We ran r2SCAN+rVV10 on the barium yttrium magnesium selenide Ba<sub>3</sub>Y<sub>3</sub>MgSe<sub>8</sub> [R-3m, No. 166] and found that its optical reflectivity R at 450 nm is 20 %, its optical reflectivity R at 550 nm is 16 %, its optical reflectivity R at 633 nm is 14 % and its optical reflectivity R at 650 nm is 14 %.
We ran r2SCAN meta-GGA on CoPt3 [P-6m2] and found that its optical reflectivity R at 450 nm is 64 %, its optical reflectivity R at 550 nm is 65 %, its optical reflectivity R at 633 nm is 70 % and its optical reflectivity R at 650 nm is 70 %.
We ran r2SCAN meta-GGA on the scandium rhodium silver boride Sc<sub>2</sub>Rh<sub>5</sub>AgB<sub>2</sub> [P4/mbm, No. 127] and found that its optical reflectivity R at 450 nm is 50 %, its optical reflectivity R at 550 nm is 54 %, its optical reflectivity R at 633 nm is 59 % and its optical reflectivity R at 650 nm is 59 %.
We ran r2SCAN meta-GGA on PbHf<sub>2</sub>C MAX phase and found that its optical reflectivity R at 450 nm is 50 %, its optical reflectivity R at 550 nm is 48 %, its optical reflectivity R at 633 nm is 48 % and its optical reflectivity R at 650 nm is 48 %.
We ran r2SCAN meta-GGA on Zr3NiRu2Ga3 [P-62m] and found that its optical reflectivity R at 450 nm is 53 %, its optical reflectivity R at 550 nm is 50 %, its optical reflectivity R at 633 nm is 54 % and its optical reflectivity R at 650 nm is 55 %.
When the strontium palladium bromide Sr<sub>2</sub>PdBr [P2<sub>1</sub>/m, No. 11] is calculated with r2SCAN+rVV10, the optical reflectivity R at 450 nm is 24 %, the optical reflectivity R at 550 nm is 27 %, the optical reflectivity R at 633 nm is 37 % and the optical reflectivity R at 650 nm is 39 %.
We ran r2SCAN meta-GGA on intermetallic CaAuIn<sub>2</sub> [Cmcm, No. 63] and found that its optical reflectivity R at 450 nm is 64 %, its optical reflectivity R at 550 nm is 58 %, its optical reflectivity R at 633 nm is 56 % and its optical reflectivity R at 650 nm is 57 %.
We ran r2SCAN meta-GGA on intermetallic ZrRhCu<sub>4</sub> [F-43m, No. 216] and found that its optical reflectivity R at 450 nm is 57 %, its optical reflectivity R at 550 nm is 60 %, its optical reflectivity R at 633 nm is 53 % and its optical reflectivity R at 650 nm is 51 %.
When LiMgGa4 [P-6m2] is calculated with r2SCAN meta-GGA, the optical reflectivity R at 450 nm is 65 %, the optical reflectivity R at 550 nm is 66 %, the optical reflectivity R at 633 nm is 51 % and the optical reflectivity R at 650 nm is 50 %.
We ran r2SCAN meta-GGA on intermetallic Ti<sub>2</sub>MoMn<sub>3</sub> [P4/mmm, No. 123] and found that its optical reflectivity R at 450 nm is 61 %, its optical reflectivity R at 550 nm is 58 %, its optical reflectivity R at 633 nm is 56 % and its optical reflectivity R at 650 nm is 56 %.
We ran r2SCAN meta-GGA on intermetallic ScTaPd<sub>6</sub> [P4/mmm, No. 123] and found that its optical reflectivity R at 450 nm is 61 %, its optical reflectivity R at 550 nm is 64 %, its optical reflectivity R at 633 nm is 60 % and its optical reflectivity R at 650 nm is 59 %.
We ran r2SCAN meta-GGA on the cobalt aluminum silicide Co<sub>2</sub>Al<sub>2</sub>Si [P-3m1, No. 164] and found that its optical reflectivity R at 450 nm is 31 %, its optical reflectivity R at 550 nm is 40 %, its optical reflectivity R at 633 nm is 43 % and its optical reflectivity R at 650 nm is 44 %.
We ran r2SCAN meta-GGA on the scandium platinum zinc silicide Sc<sub>2</sub>Pt<sub>4</sub>ZnSi<sub>3</sub> [P-4m2, No. 115] and found that its optical reflectivity R at 450 nm is 43 %, its optical reflectivity R at 550 nm is 46 %, its optical reflectivity R at 633 nm is 51 % and its optical reflectivity R at 650 nm is 52 %.
We ran r2SCAN meta-GGA on the magnesium rhodium palladium germanide MgRhPdGe [F-43m, No. 216] and found that its optical reflectivity R at 450 nm is 35 %, its optical reflectivity R at 550 nm is 36 %, its optical reflectivity R at 633 nm is 41 % and its optical reflectivity R at 650 nm is 42 %.
When CaNi2P4 [Fddd] is calculated with r2SCAN meta-GGA, the optical reflectivity R at 450 nm is 42 %, the optical reflectivity R at 550 nm is 39 %, the optical reflectivity R at 633 nm is 41 % and the optical reflectivity R at 650 nm is 41 %.
When Sc8PSe3S4 [R-3m] is calculated with r2SCAN meta-GGA, the optical reflectivity R at 450 nm is 13 %, the optical reflectivity R at 550 nm is 36 %, the optical reflectivity R at 633 nm is 54 % and the optical reflectivity R at 650 nm is 56 %.